When AlCuCo (space group F4̄3m, #216) ((111) plane strained biaxially by +1.5%) is calculated with PW91, the DOS within ~0.2 eV of E_F is 1.089 states/eV per atom, the average electron speed at the Fermi level is 2.498 10⁵ m/s, the spin polarisation in the vicinity of the Fermi level is -51.07 % and the maximum site-projected spin moment is 0.923 μB.